Computed values

Si at the Σ3 (111)[1-10] symmetric tilt grain boundary in fcc Ir, one solute atom per 0.77 nm² / r²SCAN (remark: not checked against measurements) / ΔE<sub>seg</sub>,FS from substitutional bulk Ir, minimum-energy site on either fracture surface, negative if bound: -0.93 eV